With Boltzmann equation in r2SCAN, we obtain for FeCuSe₂ (space group P4̄m2) (temperature: 300) (remark: without scattering by spins) a r2SCAN BTE lattice thermal conductivity at room temperature, averaged over x, y and z of 8.35 W/(m·K), a smallest principal value of the lattice thermal conductivity tensor at room temperature from the Boltzmann transport equation with r²SCAN of 7.59 W/(m·K) and a max-to-min anisotropy ratio of the phonon thermal conductivity at room temperature from r²SCAN BTE calculations of 1.15.

With r2SCAN+rVV10, we obtain for the In₄AsP₃(1 0 2) surface (space group I4̄2m) a surface energy per unit area of 0.8 J m⁻².

With linear response in PBEsol, we obtain for BaRu2B2 (space group I4/mmm) an EPC constant λ of 0.66.

With PBEsol, with the gap widened to HSE06's, we obtain for HoLiS₂ (space group P4̄2₁m) (remark: 4f levels left out) an electronic dielectric constant with a scissor shift to the HSE06 band gap of 5.3 and a static permittivity εs (HSE06-corrected band gap) of 16.2.

With DFT-r2SCAN, we obtain for the (103) surface of Sc4Rh3Ir (space group I4/mmm) a surface energy per unit area of 2.0 J m⁻².

Calculations on the Al₅Ga₅Sb₈As₂(3 2 1) surface (space group P2) with DFT-r2SCAN yield a surface energy per unit area of 0.6 J m⁻².

With DFT-HSE06, we obtain for chalcopyrite ZnGeAs₂ a calculated band gap of 1.1 eV. As measured, it has a band gap of 1.15 eV (chalcopyrite, at Γ).

With DFT-r2SCAN, we obtain for Al₁₂RaO₁₉ (space group P6₃mc) a bulk modulus B of 205 GPa.

With DFT-HSE06, we obtain for PtGeS (space group Pca2₁) (carriers: electrons) a minimum vertical CB to CB+1 spacing near the CBM (non-SOC HSE06, up to 5 eV) of 0.35 eV.

Calculations on 2H-SiC with DFT-r2SCAN yield a ΔEf of -0.3 eV per atom. Experiment gives SiC (phase not stated) a formation enthalpy of -15 kcal/mol (298 K).

Calculations on the ZrSc₂(1 1 0) surface (space group Cmcm) with DFT-r2SCAN yield a surface energy per unit area of 1.4 J m⁻².

Calculations on GaSi2AsTe6 (space group R3) with r2SCAN+rVV10 yield a ΔEf of -0.1 eV per atom.

Calculations on SnMgLi₂Te₄ (space group Pm) with r2SCAN+rVV10 yield a ρ_calc of 4.60 g/cm³, a cohesion energy of 2.98 eV per atom and a DOS at the Fermi level of 0.32 per eV per atom.

With DFT-HSE06, we obtain for HfCaO₃ (space group R3̄) (temperature: 300) a lattice thermal conductivity along the most conductive direction at room temperature from the Boltzmann transport equation with HSE06 of 10.11 W/(m·K), a mean phonon thermal conductivity κph at room temperature for isotopically pure material (Boltzmann transport, HSE06) of 9.33 W/(m·K), a HSE06-BTE ratio of four-phonon to total scattering for heat-conducting modes at room temperature of 3.6 %, a phonon mean-free-path at a normalised accumulated thermal conductivity of 0.5 at room temperature (Peierls–Boltzmann equation, HSE06) of 75.2 nm, a lattice contribution to the a-axis thermal conductivity at room temperature (HSE06 + BTE) of 10.11 W/(m·K) and a κL along b at room temperature (BTE, HSE06) of 10.11 W/(m·K).

Calculations on BaSiC (space group F-43m) with DFT-r2SCAN yield a mean atomic volume of 24 Å³/atom.

With r2SCAN+rVV10, from the optical spectrum, we obtain for Bi₄BaK₃O₁₂ (space group Im3̄m) a conduction-electron plasma energy of 3.16 eV.